* RbBaCuCl4 in P21/m: r²SCAN+rVV10 Ba quadrupolar coupling magnitude 39.6 MHz, frequency of the uppermost Ba NQR line 22.8 MHz, electric field gradient (EFG) Vzz at copper nuclei -1.39 ×10²¹ V/m², asymmetry parameter η of the Cu EFG tensor 0.51, Cu quadrupolar coupling magnitude 7.39 MHz, frequency of the uppermost Cu NQR line 3.85 MHz
* Ni3(PO4)2 in Cmce: HSE06 hybrid DFT highest Ni on-site moment magnitude within atom-centered spheres 1.74 μ_B
* HfTaNb3 in Cmcm: r2SCAN meta-GGA Drude plasma frequency 6.05 eV, vF,rms 4.24 ×10⁵ m/s, ρ0λ product 6.07 ×10⁻¹⁶ Ω m², lowest Drude plasma frequency 4.67 eV, largest principal value of ωp 6.67 eV, figure of merit ρλ along the optimal transport axis 5.06 ×10⁻¹⁶ Ω m²
* Ni2IrSb6 in P-31m: r2SCAN meta-GGA N(EF) 0.29 per eV per atom
* Tl2Hg2Se2S in P-1: r²SCAN+rVV10 S quadrupolar coupling magnitude 19.2 MHz, frequency of the uppermost S NQR line 9.69 MHz
* Bi2NiGaO6 in R3: r²SCAN+U shifted to the HSE06 gap static refractive index n(0) 2.71, ion-clamped dielectric constant 7.36, refractive index at 589 nm 2.46, long-wavelength birefringence 0.402, birefringence (λ = 589 nm) 0.598, direct optical absorption onset E_onset at 1 μm⁻¹ 1.29 eV
* tantalum dioxide in I41/amd: r2SCAN meta-GGA Drude plasma frequency 5.32 eV, vF,rms 7.75 ×10⁵ m/s, ρ0λ product 13.6 ×10⁻¹⁶ Ω m², lowest Drude plasma frequency 2.31 eV, largest principal value of ωp 6.30 eV, figure of merit ρλ along the optimal transport axis 9.75 ×10⁻¹⁶ Ω m²
* CeNi5B2 in Immm: r2SCAN meta-GGA lightness in the CIE L*a*b* color space 84, colour parameter a* 1, CIELAB b* 3, C*ab 3